Calculated properties

compound & symmetry & system & functional & isotropic ¹⁴N hyperfine coupling a [MHz] & axial ¹⁴N hyperfine coupling b (A∥ = a + 2b) [MHz] & quadrupole coupling eQVzz/h of ¹⁴N [MHz] & field-gradient asymmetry η & net spin on the atom (in its Voronoi cell) [electrons] & net s spin on the atom (in its PAW sphere) [electrons] \\
\hline
wurtzite AlN & P63mc & Si on Al's site next to a vacancy of Al, charge 0, spin 1, about C1 symmetry, nucleus: N with 3 Al at 1.87 to 1.89 Å, with the most spin & DFT-HSE06 & 14.7 & 18.3 & 5.39 & 0.03 & 0.809 & 0.020 \\